Task: estimate the mBEEF result for monoclinic Hg2Mg2SeS3 [Pm].
Answer: conduction-band effective mass 0.21 m₀

Q: What does DFT-PBEsol give for tetragonal CdLiCsSe2 [I-4m2]?
A: The conduction-band effective mass is 0.18 m₀.

Q: What does DFT (r2SCAN) give for orthorhombic HgGeSe [Pmn21] (remark: doubtful: it relaxed to a cell whose proportions differ from the given one's by over 8%)?
A: The conduction-band effective mass is 0.26 m₀.

Q: What does DFT (LDA) give for Bi5As3Se12 [Pm]?
A: The conduction-band effective mass is 0.23 m₀.

Task: estimate the DFT (r2SCAN) result for orthorhombic SnCa2S3O [Pmc21].
Answer: conduction-band effective mass 0.34 m₀

Task: estimate the DFT-PBEsol result for KRhSeS [C2/m] (remark: doubtful).
Answer: conduction-band effective mass 0.53 m₀

Q: What does PBEsol+U give for tetragonal GaCdZnLiSe4 [I-4]?
A: The conduction-band effective mass is 0.15 m₀.

Q: What does DFT-PBEsol give for monoclinic Ca4BaTe5 [C2/m] (remark: doubtful)?
A: The conduction-band effective mass is 0.35 m₀.

Task: estimate the hybrid DFT (HSE06) result for Ga2GeSe [I-42d].
Answer: conduction-band effective mass 0.06 m₀

Q: What does DFT-PBEsol give for triclinic NbCuO3 [P-1]?
A: The conduction-band effective mass is 1.31 m₀.

Task: estimate the LDA+U result for LiFeSn2O6 [C2/c] (remark: not the ground state).
Answer: conduction-band effective mass 0.44 m₀

Task: estimate the hybrid DFT (HSE06) result for a 2D form of orthorhombic SnZrS4 [Pmn21] (2 ML).
Answer: conduction-band effective mass 0.31 m₀

Q: What does rev-vdW-DF2 give for monoclinic IrBr3 [C2/m]?
A: The conduction-band effective mass is 0.95 m₀.

Task: estimate the DFT (r2SCAN) result for orthorhombic Zn3PbSSe3 [Pmm2].
Answer: conduction-band effective mass 0.28 m₀

Task: estimate the DFT (LDA) result for InCrS3 [Cmc21].
Answer: conduction-band effective mass 0.94 m₀

Q: What does GAM give for monoclinic ZnCd2Te3 [C2]?
A: The conduction-band effective mass is 0.07 m₀.

Q: What does DFT (r2SCAN) give for monoclinic AlIn2PSbAs [Pm]?
A: The conduction-band effective mass is 0.05 m₀.

Task: estimate the DFT (r2SCAN) result for CuAlSeTe [Cc].
Answer: conduction-band effective mass 0.14 m₀

Task: estimate the DFT-PBEsol result for monoclinic TiZrMgO5 [C2/m] (remark: doubtful).
Answer: conduction-band effective mass 3.05 m₀

Task: estimate the AM05 result for Na3NbSe4 [I-43m].
Answer: conduction-band effective mass 0.85 m₀

Task: estimate the DFT (LDA) result for tetragonal BeSiSb2 [I-42d].
Answer: conduction-band effective mass 0.30 m₀

Q: What does optB86b-vdW give for rhombohedral Zn4CdS2Se3 [R3m]?
A: The conduction-band effective mass is 0.11 m₀.

Q: What does WC give for trigonal Nb2Na2Se3S [P3m1]?
A: The conduction-band effective mass is 0.57 m₀.

Task: estimate the MS1 result for tetragonal Pb8S2TeSe5 [I4/mmm].
Answer: conduction-band effective mass 0.14 m₀